Simulation summary

According to r2SCAN, W4PdGaS8 (tungsten palladium gallium sulfide) in F-43m (remark: doubtful: the average over energy may be far from the value at the Fermi level itself, and can even change the other way) has a mean density of states in a window of roughly ±0.4 eV centred on EF of 0.431 states/eV per atom.